Calculated properties

adsorbed H2 on the Al-terminated ZrAl3(110) slab in the D0₂₃ structure by r2SCAN+rVV10//rev-vdW-DF2 (remark: the same calculation in rev-vdW-DF2 missed its lab check) → adsorption energy (negative if bound) -0.05 eV